With HISS, we obtain for silicon replacing titanium in B2 TiRu in Pm-3m, cubic (1-in-16 replacement) a density of states N(E) averaged over approximately E<sub>F</sub> ± 0.4 eV of 0.099 states/eV per atom. With r2SCAN+rVV10, we obtain for neutral antisite sulfur on the silicon sublattice in Cs<sub>2</sub>SiS<sub>3</sub> in C2/m, monoclinic (vs. pure elements, 36 atoms/cell) a formation energy of 3.95 eV. Calculations on a neutral hydrogen vacancy defect (site 2 of 2) in CaH<sub>2</sub>O<sub>2</sub> in P2<sub>1</sub>/c, monoclinic (vs. pure elements, 40 atoms/cell) with GGA-PBEsol yield a formation energy of 3.01 eV. Calculations on Rh<sub>3</sub>Zn<sub>2</sub>Sb in P-3m1, trigonal with PET-OMAD-S (machine-learned potential) yield a wavenumber of the lowest-lying optical phonon at the Brillouin zone centre (negative if imaginary) of 111.1 cm-1.